Computed values

Ti3InO [Pm-3m, no. 221] by r2SCAN meta-GGA -> bulk modulus 138 GPa
YAu2Sn [Fm-3m, no. 225] by r2SCAN meta-GGA -> bulk modulus 99 GPa